Computed values

gas-phase reaction BBr3 + H2O → BBr2(OH) + HBr
functional: r2SCAN-D4//PBE0-D3(BJ)
remark: not checked against measurements; the barrier from the reactants' complex may be much higher
enthalpy of activation at 298 K (one step, relative to separated reactants): 13.5 kJ/mol

gas-phase reaction HfCp2Cl2 + SiH3OH → Hf(OSiH3)CpCl2 + CpH, second reactant: a molecular model of a lone silanol, in its smallest model; surface modeled: silica
functional: r2SCAN-D4//ωB97X-D3(BJ)
remark: not checked against measurements; part of the path wasn't followed, so the barrier may be higher
activation enthalpy ΔH‡ at 298 K for the singlet pathway from isolated reactants: 38.8 kJ/mol

the gas-phase insertion SiHCl3 + SiF2 → SiHCl2SiClF2
functional: ωB97M-V//ωB97X-D3(BJ)
remark: this method missed its lab check on activation energies
activation enthalpy ΔH‡ at 298 K for the singlet pathway from isolated reactants: 70.6 kJ/mol

gas-phase reaction PH2(vinyl) → PH3 + C2H2
functional: CCSD(T)//PBE0-D3(BJ)
remark: not checked against measurements
Δ‡H at 298 K (one step): 323.9 kJ/mol